Within r²SCAN+rVV10, a free-standing (001) film of 2 cation layers cut from monoclinic (P21/c) ZrO2 (with 2 H2O taken up on each face per 27 Å² cell) (remark: not checked against measurements) is found to have a relative change in interlayer spacing from the bulk value for cation layers 1 and 2 (layer 1 at the surface, mean of the two faces) of 1.9 %. The zirconium interstitial in diamond cubic Si (charge +2, spin 1, about C3v symmetry, nucleus: Si with 4 Si at 2.32 to 2.46 Å and 1 Zr at 2.57 Å, 2.57 Å from the atom with the most spin) was studied in HSE06 (remark: the isotropic part lacks core polarization), where its eigenvalue of A(²⁹Si) closest to zero equals 3.74 MHz, its middle principal silicon-29 HFC value by magnitude equals 3.74 MHz and its largest-magnitude principal value of the ²⁹Si hyperfine tensor equals 6.96 MHz. One Ar atom in amorphous-phase SiO2 (at one cell's lowest site, centred 3.56 Å from the nearest atom of the undisturbed glass, closest contact Ar to O 3.56 Å, at rest) was studied in r²SCAN+rVV10 (remark: a learned potential made the glass), where its net Bader charge of the argon atom equals 0.00 e, its greatest distance moved by any atom of the glass equals 0.00 Å and its host strain energy equals 0.00 eV. Within one-shot HSE06 on r²SCAN+rVV10 orbitals and geometries, a free-standing (101) film of 6 cation layers cut from polar orthorhombic (Pca21) HfO2 (polar axis c, bare) (remark: not checked against measurements; it may have no barrier to the lower form; only metastable; the k-mesh can miss a band edge) is found to have a bulk-referenced electron affinity (positive polarization face) of 0.29 eV and an EA (bulk band edge, negative polar face) of 2.37 eV. Within r²SCAN+rVV10//rev-vdW-DF2, BH2F adsorbed on Ru(0001) (remark: the same calculation in rev-vdW-DF2 missed its lab check; a bond is so stretched that an adsorbate may be little more than its pieces) is found to have a binding energy to the surface (negative if bound) of -2.56 eV and a formation energy relative to BH3(g), HF(g) and H2(g) of -3.99 eV. Within DD-PBE0 on HSE06 geometries, a vacancy of Ga in InGaZnO4 (P2/m) (Ga and Zn ordered in rows, charge -2, spin 1/2, about Cs symmetry, nucleus: In with 6 O at 2.10 to 2.25 Å, 3.49 Å from the atom with the most spin) (remark: this charge is never the stable one; a lower, rearranged state exists; the state is in doubt; the isotropic part lacks core polarization) is found to have a Fermi contact hyperfine parameter a of ¹¹⁵In of -4.21 MHz and an anisotropic ¹¹⁵In hyperfine interaction constant b (A∥ = a + 2b) of 0.25 MHz. the splitting of an adsorbed Si2H6 molecule into 2 SiH3 adspecies on Mo(111) was studied in harmonic transition-state theory on RPBE//rev-vdW-DF2 (remark: it probably has a faster way to split), where its lg(k_fwd/s⁻¹) at 200 °C equals 12.3, its lg(k_fwd/s⁻¹) at 300 °C equals 12.3, its lg(k_fwd/s⁻¹) at 400 °C equals 12.4, its log10 of the backward rate constant in site⁻¹ s⁻¹ at 300 °C and unit coverages equals -14.3 and its log10 of the probability of reaction per surface impingement from the gas at 300 °C equals 0.0. NiLuGe3 (Cmmm, orthorhombic) (r2SCAN structure, axes c < a < b) was studied in PBEsol, where its ρ₀λ product along a (constant mean free path approximation) equals 14.9 ×10⁻¹⁶ Ω m², its ρ₀λ product along b (constant mean free path approximation) equals 49.0 ×10⁻¹⁶ Ω m², its c-axis ρ₀λ figure of merit in the constant-mean-free-path approximation equals 15.5 ×10⁻¹⁶ Ω m² and its ρ×λ figure of merit (constant mean free path, from the isotropic average of the conductivity tensor) equals 19.7 ×10⁻¹⁶ Ω m².